{"compound": "isolated slab with 8 metal-atom layers built from bulk ferroelectric Pca21 HfO2 in the (011) orientation", "system": "polar c axis, coverage of 3 HF per 37 Å² on each face", "method": "PBEsol on r²SCAN+rVV10 geometries", "remark": "not checked against measurements", "E_rel of the parent crystal (reference: bulk monoclinic P21/c) [meV per cation]": 60.0}
{"compound": "vacuum-separated ZrO2 (112) slab containing 8 cation planes and constructed from the tetragonal structure (space group P42/nmc)", "system": "indices for (a, b, c) = (3.6, 3.6, 5.2) Å, substitutional NH on O sites, 1 per 37 Å² on each side", "method": "HSE06 on r²SCAN+rVV10 geometries", "remark": "not checked against measurements", "E_rel of the parent crystal (reference: bulk monoclinic P21/c) [meV per cation]": 95.3}